{"compound": "2H-moly disulfide", "space_group": "P6_3/mmc, hexagonal", "system": "iron interstitial defect", "method": "G₀W₀@r²SCAN + r²SCAN+rVV10 relaxation energies", "remark": "a lower state may be missing; less sure for a partly filled d or f shell; a charge may not be stable; not converged with the cell's size; not checked against measurements", "transition level above valence band (-1/-2) [eV]": 1.40}
{"compound": "entrance-channel complex of the gas-phase RuCl2(CO)2 + Si2H6 → Ru(SiH3)2Cl2(CO)2 oxidative addition", "system": "S = 0", "method": "PW6B95-D3(BJ)//ωB97X-D3(BJ)", "remark": "not checked against measurements", "enthalpy at 298 K relative to the separated reactants [kJ/mol]": -81.3}
{"compound": "Si0.5Ge0.5(100)-(2×1), with one F on each dimer atom", "system": "etch step F2(g) → F (on a further Si) + F (on its neighbour Ge and a further Si), with the surface's Ge-Si parted (the first reaction of F2 near the Ge-Ge back bond of (*Ge)GeF3; once the site has reacted with 2 F2), in-plane supercell area: 1.22 nm2", "method": "r²SCAN+rVV10", "remark": "one random arrangement of the alloy", "zero-point correction to the adsorption energy before reaction [eV]": 0.03, "zero-point correction to the reaction energy (from the separated reactants to the product) [eV]": 0.06}
{"compound": "Ge(100)-(2×1):H with one H bonded to each Ge of every dimer", "system": "band of the symmetric C-H stretch of CH3 bonded to N (mixed with the C-H stretch of CH2 bonded to C and N; the higher in wavenumber of 2 such; one mode per cell) at the reacting site after the step Ge-H* + Hf(NEtMe)4 → Ge-Hf(NEtMe)3* + HNEtMe, slab model with a cell area of 1.3 nm²", "method": "PBEsol", "remark": "the product may have lower forms", "harmonic wavenumber [cm-1]": 2872}
{"compound": "pair of neutral He and Re atoms in vacuum", "system": "pair potential normalized to the Coulomb repulsion of the bare nuclei, lowest electronic state obtained", "method": "scalar-relativistic r²SCAN", "remark": "not checked against measurements", "screening function (0.35 Å apart)": 0.110, "screening function (0.4 Å apart)": 0.0893, "screening function (0.45 Å apart)": 0.0725, "screening function (0.5 Å apart)": 0.0590}
{"compound": "the gas-phase dissociative electron attachment e⁻ + PHF2 → PF2 + H⁻", "method": "r²SCAN-D4//ωB97X-D3(BJ)", "remark": "not checked against measurements", "thermochemical threshold energy at 0 K [eV]": 2.32}
{"compound": "Σ9 (110) twist grain boundary in bcc Mo", "method": "RPBE", "remark": "the same calculation in r2SCAN missed its lab check", "grain boundary energy [J/m²]": 1.079}
{"compound": "zinc-blende indium monophosphide", "space_group": "F-43m, cubic", "system": "rhenium at the indium position, neutral charge state, defect density 1×10²⁰ cm⁻³", "method": "r²SCAN + T-matrix and Boltzmann transport", "remark": "this method missed its lab check", "mean phonon-defect scattering rate (0.5 THz) [ns⁻¹]": 0.025, "mean phonon-defect scattering rate (1 THz) [ns⁻¹]": 0.42, "mean phonon-defect scattering rate (1.5 THz) [ns⁻¹]": 7.9, "mean phonon-defect scattering rate (2 THz) [ns⁻¹]": 36, "mean phonon-defect scattering rate (3 THz) [ns⁻¹]": 23}
{"compound": "clean (0001) facet of Ru", "system": "HfI4 adsorbed on a full inhibitor layer of 3-hexyne (bound by hexyne → C6H9* + ½ H2; 3.2 per nm²), less one molecule per cell,, 1.57 nm² supercell, gas pressure 10 Pa", "method": "transition-state theory on r²SCAN+rVV10", "remark": "not checked against measurements; it binds more strongly between the inhibitors; with estimated vibrations", "log10 of the equilibrium fractional coverage by the intact molecule, ignoring reactions (250 °C)": -9.6}
{"compound": "Ga(OH)2(H2O)–PH2 + H3O⁺(aq) (Ga–P acid hydrolysis, GaP cluster model)", "system": "explicit solvation by 3 extra waters, 1 molar etchant, hydrolytic mechanism", "method": "DLPNO-CCSD(T)/CBS//B3LYP-D4 plus ωB97M-V/SMD solvation", "remark": "this method missed its lab check; in ωB97M-V/SMD it lies below a neighboring minimum, so is no barrier from that side; includes the metal's uptake of water; the metal may hold too few waters", "Gibbs energy of the second transition state relative to the separated reactants (Ga-P breaks, 25 °C) [kJ/mol]": 4.3}
{"compound": "Ti3SiC2", "space_group": "P63/mmc", "method": "r²SCAN + Boltzmann transport", "remark": "this method missed its lab check", "phonon-limited resistivity at 673 K (along a) [μΩ cm]": 44.4, "phonon-limited resistivity at 673 K (along c) [μΩ cm]": 60.0, "phonon-limited resistivity at 673 K (averaged over directions) [μΩ cm]": 48.6}
{"compound": "Si(100)-(2×1):H, one H per surface dimer atom", "system": "reaction Si-H* + Mo(NtBu)2(NMe2)2 → Si-Mo(NtBu)2(NMe2)* + HNMe2 (ligand exchange on a hydrogen-ended surface), 1.18 nm² simulation cell", "method": "RPBE//r²SCAN+rVV10", "remark": "not checked against measurements", "adsorption energy before reaction (negative if bound) [eV]": 0.63, "reaction energy (from the separated reactants to the separated products) [eV]": 0.44}